Computed values

compound; case; method; remark; electron affinity [eV]
gallium(III) nitride (GaN); 2D form; HSE06; -; 2.7
Sb2SSeI2; sheet, +1.5% biaxial strain in its plane; PBEsol+D3(BJ); -; 4.2
BN; sheet, +2.4% biaxial strain in its plane; HSE06; -; 1.0
tungsten telluride (WTe2); 2D form, uniaxially strained in-plane by -0.8%, normal to a shortest lattice vector; PBEsol; -; 3.5
tungsten(IV) selenide (WSe2); 2D form, biaxial in-plane strain ε = +0.5%; r2SCAN; -; 3.8
lead(II) selenide (PbSe); 2D form; LAK; -; 2.8
Mo2S3Se; 2D form; PBE; doubtful; 4.3
thallous oxide (Tl2O); 2D form; PBE; -; 3.7